{"formula": "TlPd5Se", "sg": "P4/mmm, tetragonal", "xc": "DFT (r2SCAN)", "incompressibility [GPa]": 140}
{"formula": "CuGa5S8", "sg": "C2", "xc": "DFT (r2SCAN)", "incompressibility [GPa]": 52}
{"formula": "Pr4NS3Cl3", "sg": "P63mc, hexagonal", "xc": "DFT (r2SCAN)", "incompressibility [GPa]": 62}
{"formula": "Co2O5P", "sg": "C2/c, monoclinic", "xc": "r2SCAN+U", "incompressibility [GPa]": 162}
{"formula": "InSbF4", "sg": "P21/c", "xc": "r2SCAN+rVV10", "incompressibility [GPa]": 18}
{"formula": "Na2ZnB6O11", "sg": "C2/c", "xc": "DFT (r2SCAN)", "incompressibility [GPa]": 61}
{"formula": "Au3Pt2La4", "sg": "P-3m1, trigonal", "xc": "DFT (r2SCAN)", "incompressibility [GPa]": 72}
{"formula": "AlAuY2", "sg": "Amm2, orthorhombic", "xc": "DFT (r2SCAN)", "incompressibility [GPa]": 76}